Computed values

- Pd2SiGeS6 (Cm): rVV10 conduction-band effective mass 0.45 m_e
- Rb2CuAuO4 (Amm2, #38): r²SCAN+D3(BJ) conduction-band effective mass 1.61 m_e
- La3AgO6 (P2/m, #10): r2SCAN (remark: doubtful) conduction-band effective mass 1.59 m_e
- Cs2Na2CdP2 (R-3m, #166): PBEsol conduction-band effective mass 0.28 m_e
- ordered Ag3Ta0.5Nb0.5S4 (P-4m2, #115): PBEsol (remark: doubtful) conduction-band effective mass 0.52 m_e
- SrMg2TeO6 (R-3, #148): HSE06 conduction-band effective mass 0.42 m_e
- ZnAt2 (P-3m1, #164): r²SCAN+D3(BJ) conduction-band effective mass 0.38 m_e
- Ca2LaRuO6 (P-1): MS-B86bl (remark: not the ground state) conduction-band effective mass 1.04 m_e
- Ga2AlN2P (Cm, #8): HSE06 conduction-band effective mass 0.35 m_e
- SrSc2Te4 (P2/m, #10): HSE06 conduction-band effective mass 0.41 m_e
- Sr4BaS5 (I4/mmm): WC conduction-band effective mass 0.40 m_e
- ordered ZnGeP1.5Sb0.5 (C2, #5): PBEsol (remark: doubtful) conduction-band effective mass 0.09 m_e
- ordered K0.5Na0.5Mg0.75Zn0.25P (Fmm2, #42): mBEEF conduction-band effective mass 0.25 m_e
- Cs5F4I (C2/m, #12): PBEsol conduction-band effective mass 0.44 m_e
- Ga2Al2BN5 (R3m, #160): HSE06 conduction-band effective mass 0.41 m_e
- HgAlSCl (P3m1, #156): r²SCAN+D3(BJ) conduction-band effective mass 0.34 m_e